Computed values

We ran DFT (r2SCAN) on Y5Sc4Rh4 (I4/m) and found that its volume is 22.8 Å³/atom.
We ran DFT (r2SCAN) on a Sc-for-Y substitution (site 1 of 3) in monoclinic yttrium oxide (#12) (1 out of 18) and found that its lattice constant a is 13.93 Å, its lattice constant b is 3.477 Å, its lattice constant c is 8.583 Å and its change in volume per atom is -0.931 %.
When Zn substituting for Hg in HgInCl (I4/mmm) (25% Zn) is calculated with rMGGAC (remark: doubtful: the k-mesh, or the interpolation on it, may be too coarse), the density of states within about 0.4 eV of the Fermi level is 0.133 states/eV per atom.
When a sheet of Hf2ZrSnS8 (Pm) (1 layer) is calculated with HSE06+D3(BJ), the computed smallest direct gap is 2.334 eV.
We ran DFT (PBEsol) on niobium tetratelluride (#15) and found that its lattice constant a is 9.181 Å, its lattice constant b is 9.201 Å and its lattice constant c is 6.782 Å.
When Mg2CdZn2Se5 (I-4m2) is calculated with PET-OMat-S (machine-learned potential) (remark: without LO-TO splitting), the highest zone-center phonon is 321 cm-1.
We ran hybrid DFT (HSE06) on Au₁₅GaCa₁₂ (#148) and found that its density of states within about 0.4 eV of the Fermi level is 0.374 states/eV per atom.
When a Ta-for-Pd substitution in L12 Pd₃Fe (1 out of 24) is calculated with DFT (r2SCAN), the largest spin moment on one atom is 3.468 μB.